compound, symmetry, case, functional, result
ZrTaNb₄N₆, #156, under 20 GPa pressure, DFT-PBE, electronic density of states near the Fermi level (within about 0.4 eV) 0.416 states/eV per atom
chalcopyrite AIS, #122, -, DFT-PBEsol, lowest optical phonon frequency at Γ (imaginary shown as negative) 33.56 1/cm